## tetragonal PbSrSe<sub>2</sub> in No. 123
r²SCAN-L results
heat of formation: -1.48 eV per atom

## trigonal InGaPBi in No. 156
WC results
heat of formation: -0.07 eV per atom

## tetragonal Mo<sub>2</sub>ScSi<sub>2</sub> in No. 127
hybrid DFT (HSE06) results
heat of formation: -0.53 eV per atom

## Ca3AlN3 in P4/mmm
PET-MAD-S 1.6 (machine-learned potential) results
heat of formation: -0.96 eV per atom

## rhombohedral Mg<sub>3</sub>HgS<sub>4</sub> in No. 160
DFT (r2SCAN) results
heat of formation: -1.30 eV per atom

## tetragonal ZnAuCuGeTe<sub>4</sub> in No. 82
PET-MAD-S 1.6 (machine-learned potential) results
heat of formation: -0.19 eV per atom

## ScZnAlO4 in R3m
DFT (PBEsol) results
heat of formation: -2.83 eV per atom

## rhombohedral TlGeI<sub>3</sub> in No. 148
hybrid DFT (HSE06) results
heat of formation: -0.55 eV per atom